Simulation summary

Crystal	Symmetry	System	Functional	Remark	Result
rutile GeO2	P42/mnm, #136	manganese incorporated on the germanium sublattice, charge -1, spin 2, about D2h symmetry, nucleus: O with 2 Ge at 1.85 to 1.87 Å and 1 Mn at 1.92 Å, 1.92 Å from the atom with the most spin, mean of 4 alike	PBEsol on HSE06 geometries	-	¹⁷O A_iso 0.47 MHz; anisotropic ¹⁷O hyperfine coupling constant b (A∥ = a + 2b) -1.70 MHz; electric quadrupole interaction constant eQV_zz/h of O-17 6.91 MHz; integrated spin magnetization in the atom's Voronoi volume 0.042 electrons
Si dangling bond back-bonded to three C atoms near the SiO2/4H-SiC(1-100) interface	-	0.2 Å into the 4H-SiC from interface 1, total charge 0, reaction: Si• + HF → Si-F + H	DFT-HSE06	one path at one site in one model; the released atom ends up bonded, not free; a higher saddle may be missing; not checked against measurements	Ea (forward) 0.87 eV
wurtzite GaN	P63mc, #186	germanium–lithium complex (Ge_Ga–Li_Ga), charge -1, atom: Ge with 4 N at 1.82 to 1.90 Å, part of the defect	PBEsol ΔSCF on r²SCAN geometries	such values missed their lab check	Ge 2p core-level binding energy shift relative to substitutional Ge on the Ga site in charge state +1 -0.95 eV
sapphire (Al2O3)	-	fluorine–zinc complex (F_O–Zn_Al), charge +1, spin 1/2, about C1 symmetry, nucleus: O with 4 Al at 1.87 to 2.03 Å, 2.51 Å from the atom with the most spin	DD-PBE0 on HSE06 geometries	-	¹⁷O A_iso -16.5 MHz; anisotropic ¹⁷O hyperfine coupling constant b (A∥ = a + 2b) -18.0 MHz; electric quadrupole interaction constant eQV_zz/h of O-17 -1.07 MHz; integrated spin magnetization in the atom's Voronoi volume 0.100 electrons
amorphous 3:1:1 indium-gallium-zinc oxide	-	O atom (bonded to 2 In and 1 Ga; 3.29 Å from the defect) at interstitial H (charge -1; as H on metal; nearest metals Zn at 1.6 Å, In at 2.0 Å, In at 2.7 Å, Ga at 3.1 Å and In at 3.4 Å)	DFT-r2SCAN	not checked against measurements; a learned potential made the glass; usually not the lowest form at this charge; without the cell's charged background, about 0.2 eV higher per unit of positive charge; with the core hole its sign may differ	O 1s XPS binding energy shift (initial-state approximation) referenced to the mean of all O sites in the defect-free film -0.13 eV; ΔEB(O 1s, initial state) with respect to the same site in the defect-free cell -0.06 eV
OH-terminated amorphous SiO2 (4.1 OH nm⁻²)	-	band of the symmetric Si-Cl stretch of Cl bonded to Si (mixed with the skeletal bend at Si bonded to two Cl, O and Si; Si-Si stretch of Si bonded to three Cl and Si; the lower in wavenumber of 2 such; one mode per cell) at the reacting site after the step O-H* + Si2Cl6 → O-Si(SiCl3)Cl2* + HCl (SiCl3 = trichlorosilyl), 1.5 nm² cell	DFT-PBEsol	such values missed their lab check in r2SCAN+rVV10; one small patch, and a learned potential made the glass; the product may have lower forms; less sure, as it couples to atoms that were held	harmonic normal-mode frequency 368 cm-1
SiIN(C(CH3)(NCH3))(CH3)* → SiN(C(CH3)(NCH3))(CH3)* + I* over NiSi(010), Ni/Si termination, axes b < a < c	-	-	harmonic transition-state theory on rev-vdW-DF2	this method missed its lab check on barriers	log10 kf(200 °C) in s⁻¹ 11.7; log10 kf(300 °C) in s⁻¹ 11.7; log10 kf(400 °C) in s⁻¹ 11.8; log10 kb (s⁻¹ per site, unit coverages) at 300 °C 8.9
reaction ZrCp2Cl2* + Al(C2H5)2* → ZrCp2Cl* + Al(C2H5)2Cl* on Al-terminated D023-ZrAl3(110)	-	-	harmonic transition-state theory on r²SCAN+rVV10//rev-vdW-DF2	the same calculation in rev-vdW-DF2 missed its lab check on barriers; only an estimate, as no saddle converged; a reactant or product has no intact minimum	log10 kb (s⁻¹ per site, unit coverages) at 300 °C 3.5
Cu(cyclo[CCHCHCHCH]) adsorbed on Al/Cu-terminated θ-CuAl2(101)	-	-	rev-vdW-DF2	-	net adsorbate charge (Bader partitioning of the electron density) -1.75 e; ΔΦ (after minus before adsorption) at one adsorbate per 1.41 nm² -0.06 eV; highest adsorbate normal-mode frequency (harmonic approximation) 3129 cm-1
bare 4H-SiC(11-20)	-	C atom (in C2H5O; bonded to 2 H, O and C) of reacted EtOH (split into C2H5O (on Si) and H (on C)), coverage 0.93 per nm²	r²SCAN+rVV10	other products may be lower	shortest C–H bond 1.09 Å; maximum C–H bond length 1.10 Å; d_C-O 1.42 Å; bond length d(C-C) 1.51 Å; height along the surface normal, measured from the adsorbate-free slab's topmost heavy atom 2.3 Å
β-Ga2O3	C2/m	As on Ga's site, on the Ga site with 4 O neighbours at a mean 1.84 Å, net spin 0 μB at charge +2 and 1 μB at charge +1	DFT-HSE06	one charge is never the lowest (negative U); from an extrapolated curve; such barriers missed their lab check, and real ones can be far lower	Eb,n (classical, CC diagram, q = +2 before capture) 0.22 eV; Marcus activation energy for electron capture by the defect in charge state +2 0.23 eV
the gas-phase abstraction Rh(acac)3 + CH3 → Rh(CH3C(O)CHC(CH2)O)(acac)2 + CH4	-	acac: acetylacetonate	PBE0-D3(BJ)//ωB97X-D3(BJ)	the same calculation in ωB97M-V missed its lab check on transition metals' reaction enthalpies	enthalpy change from reactants to products at 298 K -45.6 kJ mol⁻¹
clean (110) surface of molybdenum	-	band of the skeletal bend at N bonded to two C and two Mo (mixed with the rock of CH3 bonded to N; symmetric Mo-N stretch of N bonded to two C and two Mo; one mode per cell) at the reacting site before the step NMe2* → MeN=CH2* + H* (earlier: NMe2 is adsorbed alone), 1.1 nm² cell	rev-vdW-DF2	such values missed their lab check in r2SCAN+rVV10	harmonic normal-mode frequency 501 cm-1
gas-phase dissociative electron attachment e⁻ + SeCl(OSiMe3) → SeCl + OSiMe3⁻	-	-	CCSD(T)//ωB97X-D3(BJ)	not checked against measurements	thermochemical threshold at 0 K -0.11 eV
amorphous In-Ga oxide (In:Ga = 1:2)	-	O atom (neighbours Ga at 1.83 Å (which has 4 O), Ga at 1.86 Å (4 O), Ga at 1.94 Å (3 O); 3.0 Å from the defect) at an O vacancy (charge 0; the missing O was bonded to 1 In and 2 Ga; nearest metals Ga at 1.6 Å, Ga at 1.7 Å, In at 2.2 Å, In at 3.3 Å and Ga at 3.5 Å), 1 eV broadening, energy scale calibrated to ZnO's measured peak	r²SCAN with a full core hole	not checked against measurements; a learned potential made the glass	σ_peak (O K-edge absorption, 1st of 2 peaks) 1.25 Mb; σ_peak (O K-edge, 2nd of 2 peaks) 0.42 Mb
gaseous RhCp(N2)	-	name: (cyclopentadienyl)(dinitrogen)rhodium	CCSD(T)//ωB97X-D3(BJ)	not checked against measurements	VDE of the anion 1.48 eV